DFT results

Task: estimate the DFT (r2SCAN) result for Ta2Cr3Ge in Cmcm.
Answer: net magnetic moment 0.00 μB per atom

Task: estimate the DFT (r2SCAN) result for Zn5Si2O8(O2) in P4_2/ncm.
Answer: net magnetic moment 0.00 μB per atom

Task: estimate the DFT (r2SCAN) result for Mn4Fe10AlB4 in P-4m2.
Answer: net magnetic moment 1.81 μB per atom

Task: estimate the DFT (r2SCAN) result for KPaN2 in R-3m.
Answer: net magnetic moment 0.00 μB per atom

Q: What does DFT (r2SCAN) give for TaReOsAl in F-43m?
A: The net magnetic moment is 0.00 μB per atom.

Q: What does DFT (r2SCAN) give for Co3Si5Sb in P-3m1?
A: The net magnetic moment is 0.00 μB per atom.

Q: What does DFT (r2SCAN) give for WO3 in P4/nmm?
A: The net magnetic moment is 0.00 μB per atom.

Q: What does DFT (LDA) give for PaNi2OsBe2 in Cmmm?
A: The net magnetic moment is 0.00 μB per atom.

Q: What does DFT (r2SCAN) give for Y3C5 in P4/mmm?
A: The net magnetic moment is 0.00 μB per atom.

Task: estimate the DFT (r2SCAN) result for LuBO3 in P63/m.
Answer: net magnetic moment 0.00 μB per atom

Task: estimate the DFT (r2SCAN) result for Fe5Co4Al in P4/nmm.
Answer: net magnetic moment 2.02 μB per atom

Task: estimate the DFT (r2SCAN) result for Ba3TiO4(O2) in R3c.
Answer: net magnetic moment 0.00 μB per atom